First-principles data

SnSi7 (P3m1, no. 156), (0001) biaxial strain, ε = +1%; PET-MAD-S 1.6 (machine-learned potential); E_strained − E_unstrained 2.516 meV/atom; ⟨σ_∥⟩ (tension positive) 1.783 GPa
Ca6GaN5 (P6_3/mcm, no. 193), lattice fixed to that of Sr6GaN5; DFT-PBE (remark: doubtful); hole effective mass (harmonic mean over directions) 2.591 m_e
rhombohedral bismuth ferrite, (0001) biaxial strain, ε = +1.5%; DFT-r2SCAN; effective mass of electrons 4.01 m_e
BaSrZn2O2S2 (Amm2), -2.25% biaxial strain in the (001) plane, other dimensions held; r2SCAN+rVV10; effective mass of electrons 0.42 m_e
PdPt4Ni3 (P4mm, no. 99); DFT-PBEsol; formation energy -0.03 eV per atom
TaNbC (P2/m, no. 10); PET-OMat-S (machine-learned potential) (remark: without LO-TO splitting); highest Γ-point phonon frequency 662 cm^-1
InNaO (P4/mmm, no. 123); DFT-PBEsol; average volume per atom 16.6 Å3/atom
spinel MgV2O4 (Fd-3m); DFT-HSE06 (remark: not the ground state); computed electronic band gap 0.00 eV
NiAg (P-6m2, no. 187); PET-OMat-S (machine-learned potential); minimum optical phonon frequency ω_min at the Γ point (imaginary modes negative) 97.12 cm^-1
KLaZr2Se6 (P4/mmm), at 4.5 GPa; DFT-HSE06 (remark: doubtful: the step to a band edge, which was taken from another method's bands, may not hold here); computed electronic band gap 0.29 eV
MgCdSn2O6 (R3, no. 146), (11-20) biaxial strain, ε = +1.5%; HSE06@PBE; computed lowest direct bandgap 3.075 eV
ScGaSi2O7 (C2, no. 5); SevenNet-l3i5 (machine-learned potential); minimum optical phonon frequency ω_min at the Γ point (imaginary modes negative) 141.7 cm^-1